Computed values

ZnMnS2, thin film exposing the (110) face, t_film ≈ 7 Å, surface ∥ parent {100}_cubic
functional: PBE+rVV10L
N(E) within ~0.2 eV of E_F: 0.298 states/eV per atom
spin polarization P close to the Fermi level: 9.87 %
largest local spin magnetic moment μ_spin: 4.083 μB